Simulation summary

Compound, Case, Theory, Remark, Result
"tetragonal (P42/nmc) phase of ZrO2 doped with Sc on 6.25% of cation sites, with 1.56% of the O sites vacant for charge compensation", "epitaxially strained to the (111) plane of the polar phase at -3% biaxial strain, in its own lowest-energy orientation, single Zr30Sc2O63 SQS", r2SCAN+rVV10, "the tetragonal cell is distorted, and is tetragonal only on average", mean net Bader charge of Sc 2.12 e; mean net Bader charge of Zr 2.68 e; mean net Bader charge of O -1.34 e
4H-silicon carbide, "Si-vacancy-assisted migration of Si-site As, path: the lowest for long-range travel within one plane, charge -2", HSE06, a rival form or path lies close; the supercell may bias an open shell's anisotropy; not checked against measurements, "strain derivative of the migration barrier for biaxial strain in the (001) plane (tensile positive) -13 meV/%; (∂E_m/∂ε)_min over orientations, uniaxial stress along [100], tension positive -42 meV/%; upper limit over orientations of the slope of hopping barrier versus tensile strain, uniaxial loading along [100] 62 meV/%"
Si–N scission of a water-solvated silicon nitride cluster (Si(NH2)2(OH)-N(SiH3)2) by HF in combination with the H3O⁺ cation, "3 extra explicit H2O, [preassociated etchant] = 1 M, associative mechanism", r2SCAN-D4/SMD//B3LYP-D4, this method missed its lab check, "Gibbs energy ΔG at 25 °C of the third intermediate (an adduct) referenced to infinitely separated reactants -97.7 kJ/mol; Gibbs free energy of the fourth intermediate (adduct) relative to the separated reactants at 25 °C -92.1 kJ/mol; G_rel of the fifth TS (2 H transfers) at 25 °C, referenced to the free reactants -65.7 kJ/mol; G_rel of the 5th intermediate (adduct, T = 25 °C, referenced to separated reactants) -99.5 kJ/mol; Gibbs free energy of TS6 (Si-N bond cleavage) relative to the separated reactants at 25 °C -85.1 kJ/mol; free energy of the product complex with respect to the isolated reactants at 25 °C -139.7 kJ/mol"
"hydroxylated monoclinic HfO2(-111), with 2.3 terminal OH and 2.3 bridging OH per nm²", "gain peak (mostly the antisymmetric deformation of CH3 bonded to Si) in the infrared difference spectrum (after less before, reacting groups only, field normal to the surface, 20 cm-1 line width) of the step O-H* + SiMe3(NMe2) → O-SiMe3* + HNMe2, 1.3 nm² cell", r2SCAN+rVV10, such values missed their lab check in r2SCAN+rVV10; the product may have lower forms, harmonic normal-mode frequency 1455 cm-1
methyl-functionalized amorphous SiO2 (model of SiOCH) with 2.8 Si-CH3/nm² and 1.4 OH/nm², "reaction [C7H5O2]* + Ru(tmm)(CO)3 → [C7H5O2]Ru(tmm)(CO)2* + CO (Ru(tmm)(CO)3 = tricarbonyl(trimethylenemethane)ruthenium) at a full inhibitor layer of benzoic acid (bound by PhCOOH + OH* → C7H5O2* + H2O; 0.7 per nm²), in-plane cell area 1.45 nm², pressure of the gas 10 Pa", transition-state theory on r2SCAN+rVV10, not checked against measurements; an unconfirmed saddle; one patch of a glass that a learned potential made; the slab may have a lower form; with estimated vibrations, "log10 of the attempt frequency for reaction from the adsorbed state in s⁻¹ at 250 °C 13.1; log10 of the first-order rate constant for reaction of the adsorbed species, in s⁻¹, at 250 °C -5.5"
a-InGaZnO (In:Ga:Zn = 3:1:2), "In atom (with a share of the trapped electrons; neighbours O at 2.06, 2.07, 2.17, 2.26 and 2.27 Å; nearest metal In at 3.02 Å; 4.7 Å from the defect) at an O vacancy holding one H (charge -1; as H on metal; the missing O was bonded to 2 In, 1 Ga and 1 Zn; nearest metals Zn at 1.9 Å, Ga at 2.0 Å, In at 2.1 Å, In at 2.4 Å and Ga at 3.4 Å)", LAK on r2SCAN geometries, "such values missed their lab check, which had only other elements; a learned potential made the glass; it may ionize in a larger cell; metals trap two of the electrons, and in HSE06 such forms are almost never as stable as charge +1", nuclear quadrupole interaction constant C_Q(¹¹⁵In) -185 MHz; EFG asymmetry parameter η 0.60
aqueous [Cu(C5H7O2)(OH)]⁻, "T-shaped, singlet, ligand bound by 2 carbonyl O; ligand, in any protonation state: acetylacetonate", B3LYP-D4/C-PCM with no outer waters, -, length of the O–H bond to the most positive H atom 0.967 Å; E_ZPE 321.5 kJ/mol; copper coordination number (CN) 3
an isolated pair of neutral S and Cr atoms, "lowest electronic state found, relative to the separate atoms", scalar-relativistic MP2, not checked against measurements, interaction energy at a separation of 0.5 Å 803.1 eV; interaction energy at a separation of 0.6 Å 472.8 eV; interaction energy at a separation of 0.7 Å 289.4 eV; interaction energy at a separation of 0.8 Å 172.4 eV; interaction energy at a separation of 0.9 Å 100.7 eV; interaction energy at a separation of 1 Å 59.80 eV